Computed values

| Compound | Symmetry | Case | Method | Remark | Result |
|---|---|---|---|---|---|
| InGaZnO4 (indium gallium zinc oxide) | P2/m | v_O-v_Zn, ordered cations, at the O site with nearest neighbours 2 Ga + 2 Zn (d_avg = 1.99 Å), spin moment 1 μB in the +1 charge state and 0 μB in the 0 charge state | HSE | one charge is never the lowest (negative U); such energies were too low in their lab check | vertical emission energy for radiative electron capture at charge state +1 1.37 eV; vertical photoionization energy for hole emission from charge state +1 1.65 eV |
| aqueous-phase [Fe(C6H4O2)(H2O)4] | - | octahedral, quintet, ligand bound by 2 phenolic O; ligand, in any protonation state: catecholate | B3LYP-D4/C-PCM with no outer waters | - | internuclear distance between the most positively charged H and the O bonded to it 0.971 angstrom; zero-point energy 476.2 kJ/mol; Fe coordination number 6 |
| (2×1)-reconstructed Si(100) carrying one F on every dimer atom | - | etch step (*Ge)(*Si)(*SiF)SiF → the surface without it + SiF2(g) (SiF2 leaving, with its neighbour's F; Ge in place of one of the site's Si neighbours), lateral cell area of 1.18 nm² | r²SCAN+rVV10 | the saddle covers only part of the step | ZPE correction to Ea -0.09 eV |
| gaseous TiCl(OH)3 | - | name: chlorotrihydroxotitanium | ωB97M-V//ωB97X-D3(BJ) | - | Ti 3d contribution to the orbital occupied by the extra electron at the optimized anion geometry 78 %; Cl 3p contribution to the orbital occupied by the extra electron at the optimized anion geometry 5 %; excess-electron orbital weight outside the occupied free-atom shells (relaxed anion) 9 %; rms radius of the anion orbital holding the extra electron after geometry relaxation 1.2 angstrom |
| C (carbon) | Fd-3m | Ge_C-v_C, μ_tot(q = -1) = 1 μB, μ_tot(q = -2) = 0 μB | r²SCAN | - | mass-weighted displacement ΔQ between charge states -1 and -2 0.16 amu^½ Å; largest single-atom relaxation between charge states -1 and -2 0.01 angstrom |
| amorphous Al2O3 with 7.2 OH/nm² | - | MoO2Cl2 adsorbed on a full inhibitor layer of 1,2-ethanedithiol (bound by ethanedithiol + OH* → C2H5S2* + H2O; 2.7 per nm²), less one molecule per cell,, lateral cell area: 1.11 nm² | rev-vdW-DF2//r²SCAN+rVV10 | not checked against measurements; one patch of a glass that a learned potential made; the slab has a lower form | molecular adsorption energy (negative if bound) -1.31 eV |
| HfO2, tetragonal, S.G. P42/nmc, 3.12% of cation sites occupied by Ti | - | 0 GPa, Hf31TiO64 quasirandom supercell, single configuration | r²SCAN | the same calculation in r2SCAN+rVV10 missed its lab check | energy difference from the polar Pca2_1 phase, E − E(Pca2_1) 72.9 meV per formula unit |
| gas-phase reaction Ru(C6H6)(chd) → Ru(C6H6) + chd | - | chd: 1,3-cyclohexadiene | a collision-limit estimate on ωB97M(2)//PBE0-D3(BJ) | not checked against measurements; far from the other functionals | log10 of the upper limit to the high-pressure-limit rate constant (s⁻¹) at 200 °C -23.7; log10 of the upper limit to the high-pressure-limit rate constant (s⁻¹) at 300 °C -16.0; log10 of the upper limit to the high-pressure-limit rate constant (s⁻¹) at 400 °C -10.7 |
| bare Mo(110) | - | F atom (bonded to H, and to Mo of the surface) of intact adsorbed HF, coverage 0.89 per nm² | PBEsol ΔSCF on r²SCAN+rVV10 geometries | not checked against measurements; at best metastable, as a reacted form is lower | F 1s core-electron binding energy shift (ΔCEBE) relative to F bound to H in an isolated HF molecule once the adsorbate-free substrate's work function is added -3.53 eV |
| Ti–N bond scission by HCl(aq) in the Ti(OH)3-NHTi(OH)3 cluster model of an oxidized Ti nitride surface | - | 1 M pre-complexed etchant, +3 explicit H2O, new metal-ligand bond forms first | ωB97M-V/SMD//B3LYP-D4 | this method missed its lab check; includes the metal's uptake of water; the metal may hold too few waters; forms with a further bridge, which can be much lower, were left out | ΔG(separated reactants → reactant complex) at 25 °C -44.6 kJ/mol; Gibbs free energy of the intermediate (bond intact, new non-water ligand on the metal) relative to the separated reactants at 25 °C -45.4 kJ/mol; free energy of the second transition state (Ti–N bond breaking) relative to the isolated reactants at 25 °C -28.7 kJ/mol; Gibbs free energy of the product complex relative to the separated reactants at 25 °C -100.4 kJ/mol |
| step from cyclo[CH2CH2CHCHCH2CHCHCH]* and O* (initial state) to cyclo[CH2CHCHCHCH2CHCHCH]* and OH* (final state) on the Rh(111) facet | - | - | rev-vdW-DF2 | a lower path, on which other bonds change too, may exist | d(C–H) at the transition state for the bond being cleaved 1.40 angstrom; H–O distance in the transition state, forming bond 1.43 angstrom; magnitude of the TS imaginary frequency with the slab atoms held fixed 1421 cm-1; net QTAIM charge on the adsorbate in the transition state -0.78 e; zero-point energy correction to the forward activation energy -0.15 eV |
| amorphous In-Ga-Zn oxide (In:Ga:Zn = 3:1:1) | - | In atom (bonded to 5 O; to 6 O without the defect; 3.89 Å from the defect) at an O vacancy (charge +2; the missing O was bonded to 2 In and 1 Ga; nearest metals Ga at 1.9 Å, In at 2.2 Å, In at 2.2 Å, In at 3.4 Å and In at 3.8 Å) | r²SCAN | such values missed their lab check, which had only other elements; a learned potential made the glass; includes a lasting rearrangement of the glass | ¹¹⁵In quadrupolar coupling constant C_Q -315 MHz; ηQ 0.45 |
| the gas-phase reaction Mo((CH3)3CN)2Cl2 → Mo(CH3C(CH3)N)((CH3)3CN)Cl2 + CH3 | - | - | r²SCAN+rVV10//PBE0-D3(BJ) | not checked against measurements | ΔH_rxn at 298 K 235.6 kJ/mol |
| amorphous In-Ga-Zn oxide (In:Ga:Zn = 2:1:1) | - | O atom (bonded to 2 In, 1 Ga and 1 Zn; to 2 In and 1 Ga without the defect; 3.91 Å from the defect) at an O vacancy (charge +2; the missing O was bonded to 3 In and 1 Zn; nearest metals In at 2.2 Å, In at 2.6 Å, Zn at 2.7 Å, In at 2.7 Å and In at 3.3 Å) | HSE06 on r²SCAN geometries | such values missed their lab check; a learned potential made the glass; includes a lasting rearrangement of the glass | ¹⁷O quadrupole coupling constant (C_Q) 4.74 MHz |
| alpha-quartz silicon(IV) oxide | - | Li_Si defect, under the most favourable growth conditions for the dopant, Δμ_Li = -3.14 eV and Δμ_Si = -6.86 eV relative to the elemental phases | r²SCAN with HSE06 band edges | an unsure finite-size correction; not checked against measurements | E_f(q = -3, EF = E_VBM) 18.75 eV |
| La2Al2I | P63/mmc | structure optimized with r2SCAN | PBEsol + Boltzmann transport with a constant relaxation time | the same calculation in r2SCAN missed its lab check on Hall coefficients for a constant mean free path; without dispersion, so weakly bound layers or chains may lie too far apart; the mean Hall coefficient's sign depends on the scattering that is assumed; so anisotropic that a polycrystal's value can lie far from the mean | ordinary Hall coefficient R0 at 295 K in a weak field parallel to a (negative for electron-like carriers) -0.046 ×10⁻¹⁰ m³/C; ordinary part of the weak-field Hall coefficient at 295 K for H//c (RH < 0 if electron-like) -2.69 ×10⁻¹⁰ m³/C; ordinary Hall effect (OHE) coefficient averaged over orientations at 295 K (weak field, negative for electrons) -0.926 ×10⁻¹⁰ m³/C |